First-principles data

- Mo3In [P4/mmm]: DFT-LDA mean density of states in a window of roughly ±0.2 eV centred on E_F 0.686 states/eV per atom, mean Fermi velocity ⟨v_F⟩ 3.194 10⁵ m/s
- HfTe [P-6m2, No. 187], 4 GPa: r2SCAN meta-GGA volume 22.6 A^3/atom
- K3AuI2 [I4/mmm, No. 139]: r2SCAN-L heat of formation -1.28 eV atom⁻¹
- SrCaAuAl [Amm2]: DFT (PBEsol) (remark: without LO-TO splitting) maximum zone-center phonon frequency (no LO-TO splitting) 261 1/cm
- CsYIn2Br6 [R3, No. 146]: r2SCAN meta-GGA direction-averaged hole mass m_h (harmonic mean) 1.029 m₀, elastic tensor component C11 15.46 GPa, elastic tensor component C12 15.63 GPa, elastic tensor component C13 9.41 GPa, elastic tensor component C33 9.91 GPa, elastic tensor component C44 4.12 GPa
- CuAg3Si2Se6 [P1, No. 1]: PET-OMat-S (machine-learned potential) S-wave velocity of the polycrystalline material 1.785 km/s, elastic Debye temperature θ_D 206.1 K
- Bi2SSe2 [R-3m]: HSE06+D3 lowest zone-center optical phonon frequency (negative if imaginary) 37.21 1/cm
- AgAlS2 [R3m]: DFT-LDA (remark: doubtful: it includes the strain energy of another functional's geometry) total energy with respect to the R-3m structure 29.93 meV atom⁻¹
- ordered AlP0.8As0.2 [I-4m2, No. 119]: TASK direction-averaged hole mass m_h (harmonic mean) 0.382 m₀
- SrIr2As2 [I4/mmm, No. 139]: HSE12s computed electronic band gap 0.00 eV
- Hf2Mn [I4/mmm, No. 139]: DFT (PBEsol) mean density of states in a window of roughly ±0.2 eV centred on E_F 1.428 states/eV per atom, mean Fermi velocity ⟨v_F⟩ 2.461 10⁵ m/s, G_Hill 32.35 GPa, aggregate Young's modulus Y (VRH) 89.95 GPa, elastic tensor component C11 257.1 GPa, elastic tensor component C12 76.50 GPa
- barium germanate [R-3, No. 148], +1% isotropic strain within the (11-20) plane: DFT-LDA computed minimum direct energy gap 3.507 eV
- LaAg [Pm-3m, No. 221], with the lattice vectors of LaIn: DFT (PBEsol) electron-phonon interaction constant lambda 0.704, mean free path l_e of conduction electrons at 300 K 3.235 nm
- RbNaOsO4 [I-4]: MACE-MPA-0 (machine-learned potential) heat of formation -1.50 eV atom⁻¹
- Ca5B3O9F [Cm, No. 8], ε = +1.5% along [010], all other strain components zero: MVS computed electronic band gap 5.17 eV
- VIr5 [P4/mmm]: HSE06 hybrid DFT bulk modulus 367 GPa
- Ti3Ru2Zn [P4/mmm]: DFT (PBEsol) bulk modulus 187 GPa
- Ti3Mo2Zn [Cmmm, No. 65]: WC mean density of states in a window of roughly ±0.2 eV centred on E_F 0.912 states/eV per atom
- Ca2TiPbO6 [Fm-3m, No. 225]: HSE06 hybrid DFT computed electronic band gap 3.73 eV
- TiPtSi [P6_3mc, No. 186]: PET-MAD-S 1.6 (machine-learned potential) heat of formation -1.00 eV atom⁻¹
- ordered Cd0.75Zn0.25O [P-43m, No. 215], +1% (110) biaxial strain, out-of-plane dimension fixed: r2SCAN meta-GGA strain energy E_s 2.342 meV atom⁻¹, direction-averaged in-plane stress σ_ip (positive for tension) 2.450 GPa
- NbCo [P4/mmm, No. 123]: HSE12s computed electronic band gap 0.00 eV
- Ca2Pb3O8 [C2/m, No. 12], 5 GPa: r2SCAN meta-GGA longest Ca bond length in the first coordination shell 2.462 Å, volume change -4.404 %
- wolframite-type gallium niobate: r2SCAN meta-GGA lowest zone-center optical phonon frequency (negative if imaginary) 138.3 1/cm, mean high-frequency relative permittivity 5.025, static refractive index n(0) averaged over directions 2.242